Calculated properties

| Compound | Symmetry | Case | Functional | Remark | Result |
|---|---|---|---|---|---|
| gas-phase protolysis NbCp(CO)4 + HCOOH → Nb(HCOO)(CO)4 + CpH | - | - | ωB97X-D3(BJ) | - | ΔS‡ (298 K, 1 bar, singlet path, vs. separated reactants) -176.5 J/(mol K); zero-point vibrational energy contribution to the enthalpy of activation from separated reactants along the singlet path -11.5 kJ mol⁻¹ |
| the reaction NH3* → NH2* + H* on Ru(10-15) precovered with 0.6 cymene per nm² | - | 1.69 nm² cell, cymene: p-cymene | rev-vdW-DF2 | the barrier may be too high, as the path starts above the reactants' lowest state; the search may have missed a lower arrangement of the layer | N-H separation at the saddle point for the dissociating bond 1.40 Å; imaginary frequency of the transition state (magnitude, rigid slab) 1171 cm⁻¹; q_ads(TS), net Bader charge -0.14 e; ΔZPE‡ (forward) -0.17 eV |
| unmodified aluminum (111) | - | ordered monolayer of the thiol C6HF5S (R-SH → RS* + ½ H2, R = pentafluorophenyl), areal density 4.15 nm⁻², 2-molecule supercell | optB88-vdW on rev-vdW-DF2 geometries | this kind of calculation missed its lab check; such changes were mostly too negative; noisy by about 0.05 eV; a thicker slab binds a little more weakly | change in work function after coating (Δφ) 1.17 eV |
| bulk BP (F-43m) in which 1.56% of the phosphorus sites are occupied by tellurium (impurity density 6.7×10²⁰ cm⁻³) | - | neutral dopants on a regular lattice, r2SCAN cell of the dopant-free crystal, SOC off | TASK on r2SCAN geometries | not checked against measurements | ΔE_VBM (doped minus undoped, host cores aligned) -0.025 eV; unfolded weight at the valence band edge Ev 99 %; Te contribution to the valence band maximum 1.1 %; CBM shift upon doping, with host-core alignment -0.061 eV; CBM spectral weight 99 %; percentage contribution of tellurium to the conduction band minimum (CBM) 2.9 % |
| amorphous InZnO_x (In/Zn = 5/1) | - | O atom (bonded to 4 In; 3.98 Å from the defect) at an O vacancy holding one H (charge +1; as H on metal; the missing O was bonded to 3 In; nearest metals In at 2.0 Å, In at 2.0 Å, In at 2.2 Å, Zn at 3.3 Å and In at 3.6 Å) | r2SCAN | not checked against measurements; a learned potential made the glass; without the cell's charged background, about 0.2 eV higher per unit of positive charge; with the core hole its sign may differ | O 1s BE shift (initial state only) vs. mean O BE of the defect-free film 0.18 eV; O 1s BE shift (initial state only, same atom, defective minus pristine) 0.08 eV |
| reaction Ti(CH3)2Cp2* → Ti(CH3)Cp2* + CH3* on Si-terminated C54-TiSi2(111) precovered with 7.7 CH3 per nm² | - | A = 1.82 nm² | rev-vdW-DF2 | this method missed its lab check on clean surfaces' barriers; the surface itself rearranges | activation barrier relative to the adsorbed reactant 1.08 eV; saddle-point energy with respect to the gaseous reactant 0.50 eV; ΔETS relative to the clean surface (gas-phase reference for both) 1.04 eV |
| bare, unpassivated (111) Cu2O | - | surface Cu atom (bonded to O, and to Cl of the adsorbate; 0.7 Å below the adsorbate-free surface's top heavy atom; Cu-O 1.85 Å, Cu-adsorbate Cl 2.10 Å) beside reacted Si(nPr)Cl3 (split into C3H7Cl2Si (on Cu and O) and Cl (on Cu)), at a coverage of 0.81/nm² | PBEsol ΔSCF on r2SCAN+rVV10 geometries | its lab check passed, but had no case like this; another termination may be more stable; the surface is metastable, as it has a lower form; includes a rearrangement of the slab; other products may be lower; less sure for a transition metal in a compound | Cu 2p3/2 BE shift from the substrate signal 0.30 eV |
| gaseous Hf(SiH3)(NMe2)3⁺ | - | doublet, cation of: tris(dimethylamido)(silyl)hafnium | ωB97X-D3(BJ) | - | Hirshfeld charge q(Hf) 0.74 e; silyl group charge (Hirshfeld) 0.13 e; minimum Hirshfeld charge of any NMe2 ligand 0.01 e; highest net Hirshfeld charge of any dimethylamide ligand 0.13 e; Hirshfeld ρs(Hf) 0.33; Hirshfeld spin population on the SiH₃ ligand 0.43 |
| hydroxylated α-cristobalite SiO2(101) (single silanols, 4.9 OH/nm²) | - | band of the bend of OH bonded to Hf (one mode per cell) at the reacting site after the step O-Hf(OMe)3* + H2O → O-Hf(OH)(OMe)2* + MeOH (earlier: Hf(OMe)4 monomer binds at O-H and loses OMe as MeOH), simulation cell of 1.6 nm² | rev-vdW-DF2 | such values missed their lab check in r2SCAN+rVV10; the product may have lower forms; less sure, as it couples to atoms that were held | harmonic vibrational frequency 727 cm⁻¹ |
| AlN2Ti | I41/amd, no. 141 | In diffusion via vacancies, ordered-alloy cell, substitutional defect at N as a complex with a N monovacancy | RPBE on r2SCAN geometries | not checked against measurements | solute–vacancy binding energy (positive = attractive) 1.54 eV |
| thermal ALD of Mo on Mo(110) from Mo(C6H6)2, then HI, then H2 | - | doses: 10 Pa for 2 s then 100 Pa for 10 s then 100 Pa for 10 s, with 5 s purges | a mean-field microkinetic model on r2SCAN+rVV10//rev-vdW-DF2 (worse than guessing on published processes) | this model missed its lab check; the model has no sink for the precursor's carbon, so any that stays limits growth; no growth of Mo, with solid MoC favoured; that may be false, as this functional puts deposition too far uphill; not yet steady | net GPC (Mo, 200 °C) 0.052 atoms/nm² |
| Ge | Fd-3m, no. 227 | Pd interstitial at the perfect screw dislocation, Burgers vector 1/2⟨110⟩, line along ⟨110⟩, core structure: glide set, reconstructed with a double period, one defect per 16.1 Å of line | HSE06 on r2SCAN geometries | not checked against measurements; an electronic state is unsure | stable q (core site, EF 48% of the way from VBM to CBM) 0.00 e; thermodynamically stable defect charge state in bulk, EF at 48% of the band gap above the VBM 0.00 e |
| bare rutile GeO2(110) | - | ordered monolayer of the carboxylic acid C7H6O2 (R-COOH → RCOO* + H*, R = phenyl, H* on a surface anion), 2.8 molecules per nm², 1 per cell | r2SCAN+rVV10 on rev-vdW-DF2 geometries | not checked against measurements; sensitive to the slab's thickness | ΔE_rxn per molecule (vs uncoated surface + gas, negative if favourable) -2.61 eV |
| h-BN | P63/mmc, no. 194 | missing B atom, net spin moment: 1 μB for charge -2, 0 μB for charge -3, metastable defect configuration for charge -3 | HSE06 | an unsure charge correction; such energies were too low in their lab check | vertical absorption energy for exciting an electron from the defect at charge -3 to the conduction band 1.22 eV; vertical emission energy for recombination of a valence band hole with the defect in charge state -3 4.33 eV; vertical photoionization energy for hole emission from charge state -2 5.52 eV |
| 4H-CSi | - | Cl–Mg complex (Cl_C–Mg_Si), 4H polytype, charge +1, on the C site with 4 Si at 1.89 Å and the Si site with 4 C at 1.89 to 1.90 Å, atom: Mg with 3 C at 2.01 Å and 1 Cl at 2.33 Å, part of the defect | r2SCAN | - | net Bader charge on Mg in the ground state 1.55 e |
| amorphous In-Zn oxide (In:Zn = 1:2) | - | O atom (neighbours Zn at 1.93 Å (which has 4 O), Zn at 2.01 Å (5 O), Zn at 2.10 Å (4 O), In at 2.14 Å (5 O); 2.03 Å from the defect) at an O vacancy (charge +2; the missing O was bonded to 2 In and 2 Zn; nearest metals In at 2.4 Å, In at 2.4 Å, Zn at 2.5 Å, Zn at 2.5 Å and Zn at 2.8 Å), 1 eV broadening, energy scale calibrated to ZnO's measured peak | r2SCAN with half a core hole | such values missed their lab check; a learned potential made the glass; includes a lasting rearrangement of the glass | O K-edge absorption onset at a cross section of 0.25 Mb 531.61 eV; normalized first moment of the O K-edge XAS spectrum over 528–548 eV 538.37 eV; energy of the 1st of 2 peaks in the oxygen K-edge X-ray absorption spectrum 533.9 eV; absorption peak position E_peak at the O K edge (peak 2 of 2) 537.1 eV |
| cyclo[CH(SiCl)CHCHCHCH]* -> cyclo[CH(Si)CHCHCHCH]* + Cl* on Si-terminated Mo5Si3(110) | - | - | rev-vdW-DF2 | - | Cl-Si separation at the saddle point for the dissociating bond 2.89 Å; imaginary frequency of the transition state (magnitude, rigid slab) 100 cm⁻¹; q_ads(TS), net Bader charge -1.64 e; ΔZPE‡ (forward) -0.03 eV |
| wurtzite GaN | P63mc | Cd on Ga's site next to Zn on Ga's site, net spin 2 μB at charge 0 and 1 μB at charge -1 | HSE06 | such energies were too low in their lab check | vertical emission energy for radiative capture of an electron by the defect in charge state 0 2.45 eV; vertical photoionization energy for hole emission from charge state 0 0.76 eV |
| unmodified gold (111) | - | ordered monolayer of the amine C12H27N (R-NH2 → RNH2*, R = dodecyl), areal density 5.49 nm⁻², 2-molecule supercell | r2SCAN+rVV10 on rev-vdW-DF2 geometries | not checked against measurements; without the herringbone reconstruction; not every molecule is bonded to the surface | ΔE_rxn per molecule (vs uncoated surface + gas, negative if favourable) -1.65 eV |
| beta-N4Si3 | - | Hf–P complex (Hf_Si–P_Si), charge 0, spin 1/2, about C1 symmetry, nucleus: Si with 4 N at 1.73 to 1.74 Å, 4.61 Å from the atom with the most spin | HSE06 | this charge is never the stable one | net spin within the atom's Voronoi cell 0.020 electrons; spin-up minus spin-down s occupation in the atom's PAW sphere 0.007 electrons; p-projected spin magnetization within the atom's PAW sphere 0.010 electrons; d-orbital spin population in the atom's PAW sphere 0.002 electrons |
| the gas-phase dissociative electron attachment e⁻ + MgCp(tBu) → MgCp + tBu⁻ | - | - | PBE0-D3(BJ)//ωB97X-D3(BJ) | not checked against measurements | thermodynamic energy threshold E_thr at 0 K 2.13 eV |
| bare monoclinic ZrO2(-111) | - | reaction SiH2Cl2 → SiH2Cl* + Cl* (dissociative adsorption), 1.33 nm² cell | rev-vdW-DF2//r2SCAN+rVV10 | not checked against measurements | reactant adsorption energy (negative if bound) -1.25 eV; E_rxn of the product vs. separated reactants -1.96 eV; reaction energy from the separated reactants to the product, at the best site found -2.32 eV |
| low-density non-crystalline InGaZnO4 (mass density 5.24 g/cm³) | - | Zn atom (bonded to 3 O; to 4 O without the defect; 1.60 Å from the defect) at an O vacancy with one H 3.1 Å away (charge -1; as H on metal; the missing O was bonded to 1 In, 2 Ga and 1 Zn; the metals nearest to the vacant site are Zn at 1.6 Å, In at 2.0 Å, Ga at 2.3 Å, In at 3.2 Å and Ga at 3.4 Å) | LAK on r2SCAN geometries | such values missed their lab check; a learned potential made the glass; it may ionize in a larger cell; metals trap two of the electrons, and in HSE06 such forms are almost never as stable as charge +1 | ⁶⁷Zn NQCC (C_Q) 18.0 MHz |
| CdS | F-43m, no. 216 | under (111)[1-10] shear, all other stress components relaxed | r2SCAN | - | min. Cd-S distance at max. stress (neighbors defined at zero strain) 2.54 Å; d_max(Cd–S) at peak stress over pairs that are neighbors at zero strain 2.59 Å |
| C2SiTi3 | P63/mmc, no. 194 | Zr diffusion via vacancies, substitutional on the Si site, paired with V_Si | RPBE on r2SCAN geometries | the same calculation in r2SCAN missed its lab check | Q at fixed vacancy concentration 1.04 eV |
| AlRh | Pm-3m, no. 221 | Ga diffusion via vacancies, substitutional on the Al site, paired with V_Al | r2SCAN | - | Bader atomic charge of gallium in the transition-state configuration 0.59 e; magnetic moment of Ga at the transition state 0 Bohr magnetons; defect relaxation volume in the saddle-point configuration 1.2 Å^3; shortest Ga–Rh separation in the transition-state geometry 2.56 Å; shortest Ga–Al separation in the transition-state geometry 2.97 Å |
| reactant complex of the gas-phase oxidative addition Rh(EtCp) + H2S → RhH(EtCp)(SH) | - | total spin 1 | PW6B95-D3(BJ)//ωB97X-D3(BJ) | not checked against measurements | enthalpy minus the summed enthalpies of the isolated reactants, all at 298 K -98.9 kJ mol⁻¹ |
| solid C10H14GeN2 (SMILES CC(C)(C)[N]1[Ge][NH]c2ccccc21) | - | molecular solid, P-1, 16 f.u. per primitive cell | PBE0-D4//rev-vdW-DF2 | the same calculation in rev-vdW-DF2 missed its lab check on differences between like compounds | electronic energy change on sublimation (no vibrational terms) 100.0 kJ mol⁻¹; heat of sublimation at 298 K (approximated as static energy − 2RT) 95.1 kJ mol⁻¹; van der Waals (D4) contribution to the static-lattice sublimation energy 99.5 kJ mol⁻¹ |
| monoclinic HfO2 | P21/c | Nb on Hf's site next to Si on Hf's site, in its lowest form at each charge | HSE06 | not checked against measurements | V_rel (q = -1, EF = VBM) -4.9 Å^3; relaxation volume in charge state -1 with the Fermi level at the conduction band minimum -5.0 Å^3 |
| β-Ga2O3 | - | N–vacancy complex (N_O–V_O), O sites: CN = 3 to Ga, d_avg = 1.91 Å, and CN = 4 to Ga, d_avg = 2.01 Å, M = 0 μB (q = +1), 1 μB (q = 0), metastable at q = +1 | HISS | one charge is never the lowest (negative U); one vibration describes it poorly; the host also self-traps holes; from an extrapolated curve; such barriers missed their lab check, and real ones can be far lower | hole capture barrier from Marcus theory (initial charge state 0) 0.42 eV |
| amorphous In-Ga oxide (In:Ga = 1:1) | - | O atom (bonded to 2 In and 1 Ga; 2.28 Å from the defect) at an O vacancy (charge +2; the missing O was bonded to 4 In; nearest metals In at 2.1 Å, In at 2.2 Å, In at 2.2 Å, In at 2.2 Å and Ga at 3.4 Å) | HSE06 on r2SCAN geometries | such values missed their lab check; a learned potential made the glass | ¹⁷O quadrupolar coupling constant C_Q 6.81 MHz |
| polar o-phase (Pca21) Hf0.5Zr0.5O2 (101) film with 8 layers of metal ions and vacuum on both sides | - | 1 HF adsorbed for every 37 Å² of each face, alternately stacked Hf and Zr planes, polar direction parallel to c | PBEsol on r2SCAN+rVV10 geometries | not checked against measurements; it may have no barrier to the lower form; sensitive to the arrangement of H; only metastable | vacuum-level shift on going from the negatively to the positively polarised face -2.02 eV |